Calculated properties

r2SCAN+rVV10 predicts that a surface O atom (bonded to Si, and to Ta of the adsorbate; 0.3 Å below the adsorbate-free surface's top heavy atom) beside the adsorbed product of the step O-TaCl4* + SiH4 → O-TaHCl3* + SiH3Cl (earlier: TaCl5 binds at O-H and loses Cl as HCl) on SiO2(101) (α-cristobalite, single SiOH: 4.9 nm⁻²) (surface concentration Γ = 0.61 nm⁻²) (remark: the product may have lower forms) has a r(O-Si) of 1.64 Å and a surface–adsorbate O–Ta bond length of 1.89 Å.